{"formula": "2H-MoS2", "sg": "P6_3/mmc", "case": "N_S–Ti_Mo center, 2H polytype, at the measured lattice, charge -1, Cs symmetry, local vibrational mode: the highest of 5", "xc": "RPBE", "harmonic wavenumber [cm-1]": 604}
{"formula": "monoclinic HfO2", "case": "Pd_Hf, charge +1, spin 1/2, about C1 symmetry, nucleus: O with 1 Pd at 2.01 Å and 2 Hf at 2.32 to 2.33 Å, with the most spin", "xc": "HSE06", "net p spin on the atom (in its PAW sphere) [electrons]": 0.697}
{"formula": "clean Mo(211) surface after uptake of 12.4 N atoms/nm²", "case": "reaction 1/2 N2(g) → N(surface), 0.97 nm² supercell", "xc": "RPBE//r²SCAN+rVV10", "remark": "r2SCAN+rVV10 missed its lab check; a rebuilt layer, which a real surface needn't reach; r2SCAN+rVV10's magnetism here may be an artefact", "mean reaction energy (from zero up to this coverage) [eV]": -1.02, "mean reaction energy (from 8.3 per nm² up to this coverage) [eV]": -0.75}
{"formula": "N occupying a lattice site of Si with additional H near the interface between a film of Si3N4 and its Si(001) substrate", "case": "z = 2.1 Å into Si, with z = 0 at interface 1", "xc": "HISS", "remark": "one site in one model; a metastable level in HSE06; includes a wider rearrangement of the stack; the same calculation in HSE06 missed its lab check", "transition level above valence band of Si (+2/+1) [eV]": 0.10}